Computed values

r²SCAN run on rhombohedral GaSi₂P [R3m] finished: total (electronic + ionic) dielectric constant = 11.8